| Formula | Space group | Functional | Spin splitting of the valence band [meV] | Spin-splitting parameter α of the valence band [eV Å] | Spin-orbit-induced spin splitting in the conduction band [meV] | CB spin-splitting coefficient α [eV Å] |
|---|---|---|---|---|---|---|
| Ruddlesden-Popper Ba₃Zr₂S₇ | P4₂/mnm, no. 136 | r²SCAN + SOC | 0.00 | 0.00 | 0.00 | 0.00 |